First-principles data

We ran DFT-r2SCAN on Na5GeAs3 in P2_1/c and found that its mean atoms-in-molecules (AIM) basin volume for Na is 10.6 Å3, its mean atoms-in-molecules (AIM) basin volume for Ge is 19.7 Å3 and its mean atoms-in-molecules (AIM) basin volume for As is 45.5 Å3. We ran r2SCAN+rVV10 on K3GdBr6 in C2 and found that its opposite-spin valence band edge below the VBM is 0.05 eV and its width of the fully spin-polarized energy window above the CBM is 1.08 eV. When NiCu3 in P2/m is calculated with DFT-r2SCAN, the electronic density of states at the Fermi level N(EF) is 0.47 per eV per atom. We ran DFT-r2SCAN on Ba2ZnMoN4 in Pmmn and found that its energy spacing of the two uppermost valence bands is 0.15 eV. We ran DFT-r2SCAN on Sr4LaAg5 in P4/mmm and found that its electronic density of states at the Fermi level N(EF) is 0.88 per eV per atom. We ran r2SCAN+rVV10 on Sn6AsSe3S2 in C2/m and found that its Bader partial charge averaged over Sn sites is 0.93 e, its Bader partial charge averaged over As sites is -0.89 e, its Bader partial charge averaged over Se sites is -0.88 e and its Bader partial charge averaged over S sites is -1.03 e. We ran r2SCAN shifted to the HSE06 gap on Ca2As2O7 in P-1 and found that its index of refraction at 589 nm along a principal axis tilted 44° from a is 1.75, its refractive index at 589 nm at 37° to the c axis is 1.77 and its index of refraction at 589 nm along a principal axis tilted 46° from a is 1.79. When LaNiRh in P-6m2 is calculated with DFT-r2SCAN, the volume-normalized absorption cross section of a small nanosphere in water (400–700 nm) is 11 μm²/μm³ and the volume-normalized absorption cross section of a small nanosphere in water (700–1350 nm) is 3.1 μm²/μm³. When RbTl2VBr8 in P2/m is calculated with r2SCAN+rVV10, the computed band-gap energy is 0.08 eV. When ScCoC2 in P4/nmm is calculated with DFT-r2SCAN, the unscreened Drude plasma frequency ħω_p is 2.81 eV, the smallest principal Drude plasma energy ħω_p is 2.51 eV, the lowest plasmon energy ħω_pl is 8.70 eV, the negative of the ratio of the real to the imaginary part of the permittivity at 633 nm is 0.05, the solar-weighted absorptance of an optically thick sample is 47 % and the daylight transmission at 10 nm thickness is 28 %. We ran DFT-r2SCAN on Ca3BeON2 in P4/mmm and found that its hole effective mass mh* in the (001) plane is 0.70 m_e and its hole eff. mass (c direction) is 5.4 m_e. When Li3Pm2YS6 in C2/m is calculated with DFT-r2SCAN, the E_form is -2.08 eV/atom. When C19H13NO in P-1 is calculated with r2SCAN+rVV10, the energy spacing of the two uppermost valence bands is 0.11 eV. When HfZr2Rh in P4/mmm is calculated with DFT-r2SCAN, the Zr quadrupolar coupling magnitude is 4.78 MHz, the highest-frequency Zr NQR line is 1.43 MHz, the principal component of the electric field gradient at the rhodium site is -3.11 ×10²¹ V/m² and the asymmetry parameter η of the Rh EFG tensor is 0.00. We ran DFT-r2SCAN on Cs3TcF7 in P4/mbm and found that its mean atoms-in-molecules (AIM) basin volume for Cs is 35.1 Å3, its mean atoms-in-molecules (AIM) basin volume for Tc is 10.3 Å3 and its mean atoms-in-molecules (AIM) basin volume for F is 16.0 Å3. When C13H14N6O3 in P-1 is calculated with r2SCAN+rVV10, the per-atom electron population of the occupied N(2p) states is 3.0 and the mean energy of the filled nitrogen 2p states measured from the valence band edge is -4.93 eV.